Simulation summary

Crystal & Symmetry & Theory & Result \\
\hline
Ba$_3$Ga$_3$NbO$_{14}$Si$_2$ & P321 & DFT (r2SCAN) & electron mass (in the ab plane) 6.2 m_e; electron mass (along c) 0.58 m_e \\
orthorhombic CuGeO$_3$ & - & r2SCAN+rVV10 & electron mass (along b) 1.4 m_e; electron mass (along c) 16 m_e; electron mass (along a) 30 m_e \\